{"formula": "Ba3AlAs3", "sg": "Cmce", "case": "(001) in-plane biaxial strain of +4.5%, no out-of-plane cell relaxation", "xc": "PBEsol", "mean distance to the nearest neighbour [Å]": 2.899, "shortest distance from Al to its first shell of neighbours [Å]": 2.541, "longest distance from Al to its first shell of neighbours [Å]": 2.561}
{"formula": "Ba2TiSnO6", "sg": "P4/mmm", "xc": "r²SCAN", "lattice constant a [Å]": 4.074, "lattice constant c [Å]": 8.114, "density [g/cm³]": 6.624, "mean distance to the nearest neighbour [Å]": 2.172, "shortest distance from O to its first shell of neighbours [Å]": 1.956, "longest distance from O to its first shell of neighbours [Å]": 2.101}